Calculated properties

crystal & space group & system & theory & remark & result \\
\hline
cubic rhodium aluminide (RhAl) & Pm$\bar{3}$m & randomly placed Rh vacancies, 6.1 defects per 100 lattice sites, i.e. 12% of the Rh sublattice & DFT-PBEsol & - & density 7.53 g/cm³; volume change from the perfect crystal with as many sites (uncertain by 0.5 points or more) -1.4 % \\
charge-compensated La/Gd co-doped polar orthorhombic Hf$_{0.5}$Zr$_{0.5}$O$_{2}$ (Pca2_1) with La on 3.12% and Gd on 3.12% of cation sites and vacancies on 1.56% of O sites & - & zero pressure, one Hf$_{15}$Zr$_{15}$LaGdO$_{63}$ SQS & r2SCAN+rVV10 & - & density 8.169 g/cm³; effective polar phonon frequency 299 cm-1 \\
t-ZrO$_{2}$:In (P42/nmc) with 6.25% In on the cation sublattice and 1.56% charge-compensating V_O on the O sublattice & - & on a (111) polar-phase template at +2% epitaxial strain, in its own energetically favored orientation, one Zr$_{30}$In$_{2}$O$_{63}$ quasirandom configuration & r2SCAN+rVV10 & the tetragonal cell is distorted, and is tetragonal only on average & density 6.002 g/cm³; effective polar phonon frequency 240 cm-1 \\
monoclinic (P21/c) ZrO2 with Sm on 18.8% of the cation sites and compensating vacancies on 4.69% of the O sites & - & stress-free, one quasi-random Zr26Sm6O61 cell & r2SCAN+rVV10 & - & density 6.053 g/cm³; effective polar phonon frequency 327 cm-1 \\